Computed values

Ta8Sn (I4/mmm), (100) surface, 19.6 Å film / r2SCAN / mean distance to the nearest neighbour: 2.812 Å / distance between the film's outermost nuclei: 17.84 Å / shortest distance between two atoms: 2.663 Å